Computed values

Task: estimate the PBEsol ΔSCF on r²SCAN+rVV10 geometries result for a C atom (in C8H17CoN2; bonded to 3 H and C; C-C 1.52 Å; one of 4 alike) of the adsorbed product of the step O-H* + Co(iPr-amd)2 → O-Co(iPr-amd)* + HiPr-amd (iPr-amd = N,N'-diisopropylacetamidinato) on hydroxylated α-cristobalite SiO2(101) (single silanols, 4.9 OH/nm²) (0.61 nm⁻² coverage) (remark: not checked against measurements; the product may have lower forms).
Answer: XPS chemical shift of C 1s vs. C bonded to 4 H in CH4(g) -0.74 eV

Task: estimate the PBEsol ΔSCF on r²SCAN+rVV10 geometries result for an F atom (in C5HF6O2; bonded to C; F-C 1.33 Å; one of 3 alike) of reacted hexafluoroacetylacetone (enol) (split into C5HF6O2 (on Hf) and H (on O)) on fluorinated monoclinic HfO2(001), with 7.6 bridging F per nm² (coverage 0.95 per nm²) (remark: its lab check passed, but had no case like this; one of several forms of this termination; the surface is metastable, as it has a lower form; other products may be lower).
Answer: EB(F 1s) (adsorbate-free surface E_vac = 0, calibrated to one experimental line) 693.73 eV

Q: What does HSE06 ΔSCF on r²SCAN+rVV10 geometries give for an O atom (bonded to C, and to Al of the surface; O-C 1.17 Å, O-surface Al 2.05 Å; one of 2 alike) of intact adsorbed dicobalt hexacarbonyl tert-butylacetylene on bare, unpassivated (0001) surface of the α polymorph of Al2O3 (0.73 nm⁻² coverage) (remark: not checked against measurements; a bond of the surface opens; less sure, as electrons probably drifted into a level that the hole pulls down)?
A: The core-level O 1s binding-energy shift (relative to O bonded to C in gaseous CCTBA) is 0.16 eV.